DFT results

[transition-state theory on r2SCAN+rVV10] hydrogenated amorphous Si network (H12Si108) in which 10% of the atoms are H, reaction Si-H + H2S → Si-SH + H2 of one molecule with one Si-H bond, reacting bond 1.5 Å long, chosen for a low transition-state energy, attacked atom Si bonded to 1 H and 3 Si, leaving atom H bonded to 1 Si (remark: not checked against measurements; a learned potential made the glass; other bonds change too; may be several orders of magnitude too high; the highest of 3 saddles; includes the molecule's move from another atom, where it may react more easily; a higher saddle may lie on the way; the gap nearly closes, so one determinant may be unreliable; no tunnelling or back reaction): log10 of the rate constant in s⁻¹ (once the molecule is beside the bond, 25 °C) = -4.1
[RPBE + harmonic transition-state theory on rescaled rev-vdW-DF2 geometries and vibrations] Cl penetration into Mo(111), 1.9 Cl nm⁻², incorporation from the most stable surface site into the most stable subsurface site (2.15–4.3 Å deep) (remark: not checked against measurements; the saddle leads to a state with a displaced host atom): log10 of the rate constant in s⁻¹ (200 °C) = -80.2, log10 of the rate constant in s⁻¹ (300 °C) = -64.2, log10 of the rate constant in s⁻¹ (400 °C) = -53.0
[BEEF-vdW + harmonic transition-state theory on rescaled rev-vdW-DF2 geometries and vibrations] O out-diffusion at the Ru(0001) surface, 6 O adatoms per cell (10.5 nm⁻²), the most weakly bound one resurfacing from its preferred site at most 2.15 Å deep to its preferred surface site while the rest remain adsorbed (remark: not checked against measurements): log10 of the rate constant in s⁻¹ (200 °C) = 0.9, log10 of the rate constant in s⁻¹ (300 °C) = 3.1, log10 of the rate constant in s⁻¹ (400 °C) = 4.6
[rev-vdW-DF2 + harmonic transition-state theory] O penetration into Cu(111), weakest-bound of 3 O adatoms per supercell (5.9 atoms/nm²), from its preferred subsurface site in the top 2.15 Å to its preferred site 2.15 to 4.3 Å below the surface, others still adsorbed (remark: not checked against measurements; a host atom moved far off its site; the saddle leads to a state with another adatom moved): log10 of the rate constant in s⁻¹ (200 °C) = 0.3, log10 of the rate constant in s⁻¹ (300 °C) = 2.4, log10 of the rate constant in s⁻¹ (400 °C) = 3.9
[rev-vdW-DF2 + harmonic transition-state theory] near-surface diffusion of O deeper into Si/Ti-terminated Ti5Si3(0001), weakest-bound of 2 O adatoms per supercell (4.2 atoms/nm²), from its preferred subsurface site in the top 2.15 Å to its preferred site 2.15 to 4.3 Å below the surface, others still adsorbed (remark: not checked against measurements): log10 of the rate constant in s⁻¹ (200 °C) = -9.8, log10 of the rate constant in s⁻¹ (300 °C) = -5.8, log10 of the rate constant in s⁻¹ (400 °C) = -3.0
[rev-vdW-DF2 + harmonic transition-state theory] outward diffusion of F at the Si-terminated C49-TiSi2(021) surface, axes a < c < b, 1.2 F atoms/nm², from its most stable site up to 2.37 Å deep to that on the surface (remark: not checked against measurements; the real surface would probably be partly covered by its own adatoms; a host atom moved far off its site; metastable, as a structure with a displaced host atom lies lower): log10 of the rate constant in s⁻¹ (200 °C) = 9.5, log10 of the rate constant in s⁻¹ (300 °C) = 10.1, log10 of the rate constant in s⁻¹ (400 °C) = 10.5
[BEEF-vdW + harmonic transition-state theory on rescaled rev-vdW-DF2 geometries and vibrations] inward Si transport at the spin-polarized, ferromagnetic Ni(100) surface, 1.8 Si nm⁻², incorporation from the most stable surface site into the most stable subsurface site (2.15–4.3 Å deep) (remark: not checked against measurements; the saddle leads to a state with a displaced host atom): log10 of the rate constant in s⁻¹ (200 °C) = -19.2, log10 of the rate constant in s⁻¹ (300 °C) = -13.7, log10 of the rate constant in s⁻¹ (400 °C) = -9.8
[r2SCAN+rVV10 + harmonic transition-state theory on rescaled rev-vdW-DF2 geometries and vibrations] inward diffusion of C at the stepped Rh(211) surface, 1.4 C atoms/nm², from its most stable site up to 2.15 Å deep to that 2.15 to 4.3 Å deep (remark: the same calculation in rev-vdW-DF2 missed its lab check; the slab may have a lower magnetic state): log10 of the rate constant in s⁻¹ (200 °C) = -9.5, log10 of the rate constant in s⁻¹ (300 °C) = -5.6, log10 of the rate constant in s⁻¹ (400 °C) = -2.8